According to DFT-r2SCAN, an In atom (bonded to 5 O at 2.07 to 2.20 Å) in indium zinc oxide (amorphous, 5 In per 1 Zn) (non-defective cell, melt-quench realization 3) (remark: such values missed their lab check, which had only other elements; a learned potential made the glass; the sign means little, as η is near 1) has a quadrupole coupling C_Q of ¹¹⁵In of -130 MHz and a field-gradient asymmetry η of 0.90. At the HSE06 on r2SCAN geometries level, an In atom (bonded to 5 O at 2.09 to 2.18 Å) in indium zinc oxide (amorphous, 2 In per 1 Zn) (non-defective cell, melt-quench realization 3) (remark: such values missed their lab check, which had only other elements; a learned potential made the glass) shows a quadrupole coupling C_Q of ¹¹⁵In of -153 MHz. According to DFT-r2SCAN, an In atom (bonded to 6 O at 2.08 to 2.44 Å) (the higher in coupling of 2 such) in amorphous In-Ga oxide (In:Ga = 2:1) (defect-free, quenched sample 6) (remark: such values missed their lab check, which had only other elements; a learned potential made the glass; the sign means little, as η is near 1) has a quadrupole coupling C_Q of ¹¹⁵In of 281 MHz and a field-gradient asymmetry η of 0.91. According to LAK on r2SCAN geometries, an In atom (bonded to 4 O and 1 H; to 5 O without the defect; 1.89 Å from the defect) at an O vacancy holding one H (charge -1; as H on metal; the missing O was bonded to 3 In and 1 Ga; nearest metals In at 1.9 Å, In at 2.0 Å, Ga at 2.1 Å, In at 2.7 Å and Ga at 3.7 Å) in amorphous In-Ga oxide (In:Ga = 3:1) (remark: such values missed their lab check, which had only other elements; a learned potential made the glass; it may ionize in a larger cell; metals trap two of the electrons, and in HSE06 such forms are almost never as stable as charge +1) has a quadrupole coupling C_Q of ¹¹⁵In of 228 MHz. According to LAK on r2SCAN geometries, an In atom (bonded to 6 O; 3.62 Å from the defect) (the higher in coupling of 2 such) at an O vacancy (charge 0; the missing O was bonded to 2 In and 1 Ga; nearest metals In at 1.7 Å, In at 1.9 Å, Ga at 2.6 Å, Ga at 3.1 Å and Ga at 3.4 Å) in amorphous multicomponent oxide with In, Ga and Zn cations in a mole ratio of 3:2:1 (remark: such values missed their lab check, which had only other elements; a learned potential made the glass) has a quadrupole coupling C_Q of ¹¹⁵In of -207 MHz. According to DFT-r2SCAN, an In atom (bonded to 6 O at 2.13 to 2.23 Å) (the lower in coupling of 2 such) in amorphous form of In2O3 (non-defective cell, melt-quench realization 6) (remark: such values missed their lab check, which had only other elements; a learned potential made the glass) has a quadrupole coupling C_Q of ¹¹⁵In of 145 MHz and a field-gradient asymmetry η of 0.75. At the LAK on r2SCAN geometries level, an In atom (bonded to 5 O; 2.59 Å from the defect) at interstitial H (charge -1; as a hydroxyl; nearest metals In at 2.6 Å, In at 2.6 Å, Zn at 2.8 Å, In at 2.9 Å and Zn at 3.1 Å) in amorphous multicomponent oxide with In, Ga and Zn cations in a mole ratio of 2:1:2 (remark: such values missed their lab check, which had only other elements; a learned potential made the glass; it may ionize in a larger cell; metals trap two of the electrons, and in HSE06 such forms are almost never as stable as charge +1) shows a quadrupole coupling C_Q of ¹¹⁵In of -240 MHz. At the DFT-r2SCAN level, an In atom (bonded to 5 O and 1 H; to 5 O without the defect; 2.20 Å from the defect) at interstitial H (charge -1; as H on metal; nearest metals In at 1.9 Å, In at 2.2 Å, Ga at 2.8 Å, Zn at 2.9 Å and In at 2.9 Å) in amorphous multicomponent oxide with In, Ga and Zn cations in a mole ratio of 3:1:1 (remark: such values missed their lab check, which had only other elements; a learned potential made the glass; usually not the lowest form at this charge) shows a quadrupole coupling C_Q of ¹¹⁵In of -252 MHz and a field-gradient asymmetry η of 0.71. According to HSE06 on r2SCAN geometries, an In atom (bonded to 6 O at 2.14 to 2.23 Å) in indium gallium oxide (amorphous, 1 In per 2 Ga) (non-defective cell, melt-quench realization 5) (remark: such values missed their lab check, which had only other elements; a learned potential made the glass) has a quadrupole coupling C_Q of ¹¹⁵In of -152 MHz. According to DFT-r2SCAN, an In atom (bonded to 6 O; to 5 O without the defect; 3.66 Å from the defect) at an O vacancy (charge 0; the missing O was bonded to 4 Zn; nearest metals Zn at 1.5 Å, Zn at 1.6 Å, Zn at 1.7 Å, Zn at 2.9 Å and Zn at 3.2 Å) in amorphous multicomponent oxide with In, Ga and Zn cations in a mole ratio of 5:1:6 (remark: such values missed their lab check, which had only other elements; a learned potential made the glass) has a quadrupole coupling C_Q of ¹¹⁵In of 285 MHz and a field-gradient asymmetry η of 0.64. At the HSE06 on r2SCAN geometries level, an In atom (bonded to 5 O; 2.80 Å from the defect) at interstitial H (charge +1; as a hydroxyl; nearest metals Ga at 2.4 Å, Ga at 2.7 Å, In at 2.8 Å, In at 2.8 Å and In at 2.8 Å) in amorphous In-Ga oxide (In:Ga = 1:1) (remark: such values missed their lab check, which had only other elements; a learned potential made the glass; the sign means little, as η is near 1) shows a quadrupole coupling C_Q of ¹¹⁵In of -244 MHz.